DFT results

When Ga<sub>Al</sub> (site 3 of 3) in monoclinic FeCo<sub>6</sub>Al<sub>5</sub> in C2/m (1 of 15 replaced) is calculated with HSE, the density of states within about 0.4 eV of the Fermi level is 0.356 states/eV per atom, the spin polarisation near the Fermi level is -12.29 %, the net spin moment of the cell is 23.43 μB and the largest spin moment on one atom is 3.272 μB.
When orthorhombic K<sub>2</sub>AuCoO<sub>4</sub>(010) in Amm2 (thickness t = 8.8 Å) is calculated with HISS, the electron affinity is 1.46 eV.
We ran GGA-PBEsol on tetragonal Ag<sub>4</sub>Zn<sub>5</sub>Al(110) in P4/mmm (thickness t = 7.9 Å) and found that its work function is 4.41 eV.
When B<sub>Si</sub> (site 2 of 2) in monoclinic ordered Ge<sub>0.8</sub>Si<sub>0.2</sub> in Cm (1 of 6 replaced) is calculated with GGA-PBEsol (remark: doubtful), the substitution energy is 0.76 eV.
When tetragonal NbV<sub>2</sub>Mo(110) in P4/mmm (thickness t = 6.5 Å) is calculated with r²SCAN, the mean distance to the nearest neighbour is 2.619 Å, the distance between the film's outermost nuclei is 4.532 Å and the shortest distance between two atoms is 2.565 Å.
When tetragonal NaAg<sub>2</sub>Cl<sub>3</sub>(110) in I4/mmm (thickness t = 11.0 Å) is calculated with LDA (remark: doubtful: it includes the strain energy of another functional's geometry), the surface energy is 0.30 J/m².
We ran r²SCAN on monoclinic Ba<sub>2</sub>Al(010) in C2/m (thickness t = 6.8 Å) and found that its density of states within about 0.2 eV of the Fermi level is 1.200 states/eV per atom.
We ran GGA-PBEsol on a Cd₂Cu₉Pr(100) slab in P4/mbm (t_film = 4.2 Å) and found that its net magnetic moment is 0.19 μB per atom.
We ran PET-OMat-S+D3(BJ) (machine-learned potential) on monoclinic Na<sub>2</sub>ScSbSe<sub>2</sub>S<sub>2</sub> in P2/m and found that its formation energy is -1.23 eV per atom.
We ran HSE on tetragonal Rh<sub>2</sub>ZnIn<sub>5</sub>(001) in P4<sub>2</sub>/m (thickness t = 10.7 Å) (remark: doubtful: it includes the strain energy of another functional's geometry) and found that its surface energy is 1.29 J/m².
We ran r2SCAN+D3(BJ) on ZrPtSSe3 in Pm and found that its hole mass (harmonic mean over directions) is 0.522 m_e.
When In2BAs3 in P3m1 is calculated with GGA-PBEsol, the theoretical gap between filled and empty levels is 0.000 eV.
When Ti4FePd3 in P4/mmm is calculated with PET-OMat-S (machine-learned potential), the shear modulus (Hill average) is 45.69 GPa, the Young's modulus (Hill average) is 124.6 GPa, the elastic constant C11 is 213.7 GPa, the elastic constant C12 is 98.13 GPa, the elastic constant C13 is 133.1 GPa and the elastic constant C33 is 219.3 GPa.
When O<sub>N</sub> in tetragonal Ca<sub>2</sub>BeN<sub>2</sub> in I4/mmm (1 of 10 replaced) is calculated with GGA-PBEsol, the substitution energy is -2.56 eV.
We ran DD-RSH-CAM on beta-iron disilicide and found that its theoretical widest gap near the Fermi level is 1.539 eV and its theoretical gap between filled and empty levels is 1.539 eV. As measured, it has a band gap of 0.87 eV (direct, optical absorption).
We ran r²SCAN on monoclinic AgGeTaO<sub>5</sub> in C2/c and found that its lattice constant a is 6.902 Å, its lattice constant b is 9.018 Å and its lattice constant c is 7.465 Å.
We ran AM05 on cubic TiNb<sub>2</sub>V(110) in F-43m (thickness t = 9.0 Å) and found that its net magnetic moment is 0.33 μB per atom.
When tetragonal CaLaSe<sub>2</sub> in P4/mmm is calculated with rSCAN, the density of states within about 0.4 eV of the Fermi level is 0.348 states/eV per atom.
We ran HSE on orthorhombic Fe<sub>5</sub>Pt<sub>4</sub>Ni(110) in Pmmm (thickness t = 4.3 Å) (remark: doubtful: it includes the strain energy of another functional's geometry) and found that its surface energy is 1.62 J/m².
We ran EAM (force field) on orthorhombic TaMo<sub>5</sub>Pt<sub>10</sub> in Immm and found that its volume is 15.6 Å³ per atom.
When Au substituting for Sc in zircon-type ScVO4 in I41/amd (1 in 6) is calculated with optPBE-vdW (remark: doubtful: it includes the strain energy of another functional's geometry), the substitution energy is 11.33 eV.
We ran HSEsol on monoclinic PbCdOCl<sub>2</sub>(010) in P2<sub>1</sub>/c (thickness t = 12.1 Å) (remark: doubtful: it includes the strain energy of another functional's geometry) and found that its surface energy is 0.19 J/m².
We ran SevenNet-l3i5 (machine-learned potential) on orthorhombic Nb<sub>6</sub>Mo<sub>5</sub>Mn(001) in Immm (thickness t = 20.2 Å) and found that its surface energy is 2.18 J/m².
When V<sub>Sc</sub><sup>×</sup> (site 2 of 4) in monoclinic YSc<sub>4</sub>AlN<sub>6</sub> in Pm (24-atom host supercell) is calculated with GGA-PBEsol (remark: doubtful: it relaxed to a cell whose proportions differ from the given one's by over 8%), the net spin moment of the cell is 0.555 μB and the largest spin moment on one atom is 0.136 μB.
We ran r²SCAN on tetragonal cadmium oxide (CdO) in I4/mcm and found that its lattice constant a is 7.648 Å and its lattice constant c is 4.697 Å.
When Cd<sub>Cu</sub> in quadruple perovskite NaCu<sub>3</sub>V<sub>4</sub>O<sub>12</sub> (1 of 6 replaced) is calculated with LDA (remark: doubtful: it includes the strain energy of another functional's geometry), the substitution energy is 0.02 eV.
We ran r2SCAN+rVV10 on triclinic ZnGa<sub>2</sub>SSe<sub>3</sub> in P1 and found that its theoretical widest gap near the Fermi level is 2.224 eV and its theoretical gap between filled and empty levels is 2.224 eV.
When PdPt2Ni5 in Cmmm is calculated with EAM (force field), the bulk modulus is 200 GPa.
We ran r²SCAN on Mn<sub>Rh</sub> in cubic RhPd<sub>7</sub> in Fm-3m (1 of 4 replaced) (remark: doubtful: it includes the strain energy of another functional's geometry) and found that its substitution energy is -2.05 eV.
We ran r²SCAN on a neutral S-on-Se antisite in AgIn5S4Se4 in P-42m (28-atom cell, from the pure elements) and found that its formation energy is -0.09 eV.
We ran HSE on Au<sub>Al</sub> in gamma′-trinickel aluminide in Pm-3m (1 of 8 replaced) and found that its density of states within about 0.4 eV of the Fermi level is 0.290 states/eV per atom, its spin polarisation near the Fermi level is -13.70 % and its largest spin moment on one atom is 0.604 μB.
When monoclinic LaTi<sub>14</sub>Se<sub>12</sub> in Cm is calculated with GGA-PBEsol, the density of states within about 0.4 eV of the Fermi level is 0.800 states/eV per atom.